r2SCAN gives Sc6SnAs2S3 (space group C2/m) a bulk modulus K of 88 GPa.
r2SCAN+rVV10 shifted to the HSE06 gap predicts that C8H20ClCrNO3 (space group C2) has an optical absorption edge at 1 μm⁻¹ (direct transitions only) of 4.65 eV, a calculated absorption onset energy minus bandgap of 0.02 eV, an optical absorption edge at 10 μm⁻¹ (direct transitions only) of 4.66 eV, a 589 nm absorption coefficient due to k-conserving transitions of 0.00 per μm and an ideal solar cell efficiency for a 0.5 μm thick absorber with direct absorption only of 0.0 %.